Calculated properties

- cleavage of the SnBr3–Br bond in gas-phase SnBr4: PBE0-D3(BJ)//ωB97X-D3(BJ) (remark: not checked against measurements) bond dissociation energy at 0 K 2.91 eV
- cleavage of the GaFBr–Br bond in gas-phase GaFBr2: PBE0-D3(BJ)//ωB97X-D3(BJ) (remark: not checked against measurements) bond dissociation energy at 0 K 3.48 eV